First-principles data

a-InGaZnO₄, O atom (bonded to 3 Ga; 2.43 Å from the defect) at interstitial H (charge -1; as a hydroxyl; nearest metals In at 2.5 Å, Ga at 2.6 Å, Ga at 2.7 Å, In at 2.8 Å and Ga at 2.9 Å)
functional: r2SCAN meta-GGA
remark: not checked against measurements; a learned potential made the glass; metals trap two of the electrons, and in HSE06 such forms are almost never as stable as charge +1; without the cell's charged background, about 0.2 eV higher per unit of positive charge; with the core hole its sign may differ
initial-state O 1s binding-energy shift (relative to its element's mean in the defect-free film): 0.27 eV
initial-state O 1s binding-energy shift (relative to the same atom without the defect): 0.22 eV